Task: estimate the r2SCAN+D4 result for SeCl2 (P41212).
Answer: principal component of the electric field gradient at the chlorine nucleus 29.75 10²¹ V/m², Cl quadrupolar asymmetry parameter η$_Q$ 0.08, ³⁵Cl NQR frequency 29.42 MHz and C$_Q$(³⁵Cl) 58.78 MHz

Q: What does r²SCAN give for MgPdZn$_2$ (Fm$\bar{3}$m, #225)?
A: The crystallographic density D$_x$ is 7.29 g/cm³, the E$_{compound}$ − E$_{competing}$ phases is 82 meV per atom, the crystal binding energy relative to isolated atoms is 2.56 eV per atom and the density of states at the Fermi level is 0.27 per eV per atom.